DFT results

hydroxylated α-cristobalite SiO₂(101) with 4.9 single silanols per nm², reaction O-Fe(iPr-amd)* + H2O + H2O → O-Fe(OH)* + HiPr-amd + H2O (co-reactant's ligand exchange; following O-H* + Fe(iPr-amd)2 → O-Fe(iPr-amd)* + HiPr-amd; the grafted Fe is bonded to one O and one OH of the surface; iPr-amd = N,N'-diisopropylacetamidinato), periodic surface cell, 1.63 nm² by r2SCAN+rVV10 (remark: not checked against measurements) -> joint adsorption energy of the two molecules in the pre-reaction state, bound if negative -1.43 eV, reaction energy ΔE, separated reactants → separated products 0.67 eV, energy of the separated products relative to the separated reactants, at the best site found 0.37 eV, energy of the adsorbed products relative to the separated reactants, before desorption -1.48 eV, energy required to desorb both gaseous products 2.14 eV
bixbyite Y₂O₃, Hf–H complex (Hf_Y–Hᵢ), charge -1, spin 1/2, on the Y site with 6 O at a mean 2.28 Å, about C1 symmetry, nucleus: Y with 6 O at 2.27 to 2.36 Å, 3.81 Å from the atom with the most spin by DD-PBE0 on HSE06 geometries -> spin-up minus spin-down electron count in the atom's Voronoi cell 0.129 electrons
Hf(CH3O)(MeCp) adsorbed on Hf/N-terminated HfN(100) by rev-vdW-DF2 -> nearest surface N distance from adsorbate Hf 2.12 angstrom, shortest bond between an Hf atom of the adsorbate and an Hf atom of the surface 3.12 angstrom, nearest surface Hf distance from adsorbate O 2.20 angstrom, longest Hf-C bond length in the adsorbate 2.54 angstrom, maximum C–C bond distance in the adsorbate 1.50 angstrom, intra-adsorbate Hf–O bond length 2.07 angstrom
SiO₂/4H-SiC(112̄0) stack, Si atom (bonded to 3 C at 1.88 Å and 1 Si at 2.15 Å; bonded to the added Si; 6.8 Å into the 4H-SiC from the interface) at Si on C's site (charge 0; 6.8 Å into the 4H-SiC from the interface) in a stack by HSE06 (remark: one small model of the interface) -> IAO partial charge on Si in the ground state 0.81 e
zincblende GaAs (space group No. 216), Be–S complex (Be_Ga–S_As), charge state 0, C_3v symmetry by HSE06 at r2SCAN's lattice -> bond length r(Be–S) at the defect centre (64-site cell, one-point Brillouin-zone sampling) 2.288 angstrom
interstitial H at the interface between SiO₂ and Si₀.₅Ge₀.₅(001) strained to the Si lattice, 0.6 Å inside a-SiO₂ from interface 1, Si coordination number 2 (q = +1) and 1 (q = -1) by r2SCAN (remark: one site in one model; shallow levels aren't counted; its rebonding leaves an atom further out short of a bond) -> thermodynamically stable charge state for all Fermi levels in the Si₀.₅Ge₀.₅ gap -1 e
cubic ZnTe (space group No. 216), zinc divacancy (V_Zn–V_Zn), lowest-energy configuration for each charge state by r2SCAN (remark: not checked against measurements) -> algebraically smallest eigenvalue of P_ij, the elastic dipole tensor, in the -2 charge state with E_F at the valence-band edge (positive if the crystal expands) -11.6 eV, elastic dipole tensor, middle principal component, q = -2, E_F at VBM, positive if the defect expands the lattice -4.1 eV, maximum eigenvalue of the elastic dipole tensor P_ij for q = -2 and E_F = E_VBM (positive = expansive) -3.4 eV
amorphous In-Ga-Zn-O (In:Ga:Zn = 1:4:1), Ga atom (neighbours O at 1.81, 1.84 and 1.91 Å; H at 1.56 Å; nearest metal In at 3.19 Å; 1.56 Å from the defect) at an O vacancy holding two H (charge 0; as two H on metals; the missing O was bonded to 3 Ga; nearest metals Ga at 2.1 Å, Ga at 2.3 Å, Ga at 2.9 Å, Zn at 3.0 Å and Ga at 3.2 Å) by HSE06 on r2SCAN geometries (remark: such values missed their lab check; a learned potential made the glass; includes a lasting rearrangement of the glass) -> ⁷¹Ga C_Q 23.8 MHz, quadrupolar asymmetry 0.80
clean Si(001)-2×1, strained by −3.0% in its plane, reaction In (second layer) + Si (top layer) → In (top layer) + Si (second layer) (direct exchange between the top two layers; the two bonded atoms swap places directly, with no adatom or vacancy to help), 2.22 nm² cell by HSE06-D3(BJ)//r2SCAN+rVV10 (remark: not checked against measurements; its electronic state is in doubt; the surface rearranged as it relaxed) -> E_a from an intermediate 0.75 eV, reverse activation energy 1.58 eV
m-HfO₂, Mg–S complex (Mg_Hf–S_O), charge +2, at a 3-fold site of O, C1 symmetry, local vibrational mode: the highest of 2, mainly a stretch of O-S by PBEsol at r2SCAN's lattice (remark: its lab check passed, but had no case like this) -> harmonic vibrational wavenumber 904 1/cm
gas-phase reaction Ru(C5Me5)2 → Ru(C5Me5) + C5Me5 by PBE0-D3(BJ) (remark: not checked against measurements) -> entropy of reaction at 298 K and 1 bar 242 J/(mol K)
beta-Si₃N₄, Pt-on-Si substitution, q = -2 by r2SCAN (remark: the ground state's spin is unsure) -> Bader atomic charge at a single N site (distance to defect centre: 1.9 Å) -1.93 e, Bader charge of one N atom 2.0 Å from the defect center (lower value of the 2 types at that distance) -1.99 e, Bader charge of one N atom 2.0 Å from the defect center (higher value of the 2 types at that distance) -1.90 e, Bader atomic charge at a single N site (distance to defect centre: 2.3 Å) -2.17 e, Bader atomic charge at a single Si site (distance to defect centre: 2.4 Å) 3.06 e, Bader atomic charge at a single Si site (distance to defect centre: 2.9 Å) 3.08 e
wurtzite AlN (space group No. 186), Si–Zn complex (Si_Al–Zn_Al), lowest-energy configuration for each charge state by r2SCAN (remark: not checked against measurements) -> relaxation volume in charge state +1 with the Fermi level at the valence band maximum -0.1 Å3, V_rel (q = +1, E_F = CBM) 6.7 Å3, rate of change of the formation energy with equibiaxial tensile strain in (001), charge +1, Fermi level at the top of the valence band 47 meV/%, lowest slope of formation energy vs. tensile strain among defect orientations, uniaxial stress along [100], charge +1, Fermi level at the valence band maximum 11 meV/%, formation energy change per unit tensile strain under [100] uniaxial stress, highest value over orientations, q = +1, E_F at the valence band maximum 21 meV/%
hexagonal BN, Mg–O complex (Mg_B–O_N), defect charge 0, lattice constants taken from experiment by r2SCAN (remark: such values missed their lab check, which had only other elements) -> B 1s binding energy shift relative to defect-free bulk in the initial-state approximation (single atom 2.1 Å from the defect centre) 0.94 eV, B 1s binding energy shift relative to defect-free bulk in the initial-state approximation (single atom 2.2 Å from the defect centre) 0.94 eV, B 1s binding-energy shift from the defect-free crystal in the initial-state approximation (average of 2 atoms 2.6 Å from the defect center) -0.81 eV, B 1s binding energy shift relative to defect-free bulk in the initial-state approximation (single atom 3.0 Å from the defect centre) -0.97 eV, boron 1s initial-state core-level shift (CLS) in binding energy with respect to the pristine crystal, for the one atom with the lower value among 2 inequivalent types 3.1 Å from the center of the defect -0.95 eV, initial-state B 1s core-level binding energy shift relative to the pristine crystal for an atom 3.1 Å from the defect center (higher value of 2 inequivalent site types at that distance) 0.70 eV
HfZrO4 (space group Pc), Ta on Hf's site next to Y on Zr's site, polar orthorhombic phase, Hf and Zr in alternate (001) planes, charge +1, spin 1/2, about C1 symmetry, nucleus: Y with 8 O at 2.19 to 3.02 Å, part of the defect, 2.38 Å from the atom with the most spin by PBEsol on HSE06 geometries (remark: a lower, rearranged state exists) -> spin-up minus spin-down electron count in the atom's Voronoi cell -0.002 electrons
amorphous In-Zn-O with In:Zn = 5:1, O atom (bonded to 4 In; 3.13 Å from the defect) at an O vacancy holding one H (charge +1; as H on metal; the missing O was bonded to 3 In and 1 Zn; nearest metals In at 2.1 Å, In at 2.2 Å, In at 2.6 Å, Zn at 3.3 Å and In at 3.4 Å) by LAK on r2SCAN geometries (remark: such values missed their lab check; a learned potential made the glass) -> electric quadrupole coupling constant C_Q of the O-17 nucleus 3.54 MHz